First-principles data

Q: What does DFT-PBEsol give for CsCl-type LiPb?
A: The near-Fermi-level density of states (DOS, window half-width ≈ 0.2 eV) is 0.341 states/eV per atom and the ⟨vF⟩ is 13.98 10⁵ m/s.